DFT results

* CoPt12Rh3 (P4/mmm): PBEsol D(E) averaged from about 0.4 eV below to about 0.4 eV above E_F 1.509 states/eV per atom, spin polarization ratio near the Fermi energy -8.55 %, largest atomic spin magnetic moment 1.994 Bohr magnetons
* ScTl3C3 (P63/mmc): r2SCAN D(E) averaged from about 0.4 eV below to about 0.4 eV above E_F 0.193 states/eV per atom
* GaAs5 (Cc), at 8 GPa: r2SCAN-L D(E) averaged from about 0.4 eV below to about 0.4 eV above E_F 0.318 states/eV per atom
* GeSiTi (P2/c), -4.5% biaxial strain parallel to (010): PBEsol D(E) averaged from about 0.4 eV below to about 0.4 eV above E_F 0.384 states/eV per atom, strain-induced change in total energy 67.13 meV per atom, mean in-plane stress σ_∥ (positive = tensile) -18.00 GPa
* SrCu4Sn2 (I4/mcm): HISS D(E) averaged from about 0.4 eV below to about 0.4 eV above E_F 0.227 states/eV per atom
* SSe2TeTiW (P3m1): rev-vdW-DF2 D(E) averaged from about 0.4 eV below to about 0.4 eV above E_F 0.447 states/eV per atom
* V3Zn (Pm-3m), spin-unpolarized: r2SCAN D(E) averaged from about 0.4 eV below to about 0.4 eV above E_F 1.203 states/eV per atom
* Mn3Se4 (Fd-3m): HSE06 (remark: not the ground state) D(E) averaged from about 0.4 eV below to about 0.4 eV above E_F 0.340 states/eV per atom, spin polarization ratio near the Fermi energy 100 %, largest atomic spin magnetic moment 4.506 Bohr magnetons
* MoS10Ta4 (R3m): rVV10 D(E) averaged from about 0.4 eV below to about 0.4 eV above E_F 0.532 states/eV per atom
* MoO4Pt (P-1): r2SCAN D(E) averaged from about 0.4 eV below to about 0.4 eV above E_F 0.302 states/eV per atom, energy relative to the P2/c ordering 19.35 meV per atom
* SbAs (antimony arsenide) (C2/c): r2SCAN+rVV10 (remark: doubtful: the cells may differ in a second way, such as a distortion that only some of them made, so their differences needn't come from the stated change) D(E) averaged from about 0.4 eV below to about 0.4 eV above E_F 0.160 states/eV per atom
* Ag2Au2BaMg6 (Amm2): TM D(E) averaged from about 0.4 eV below to about 0.4 eV above E_F 0.517 states/eV per atom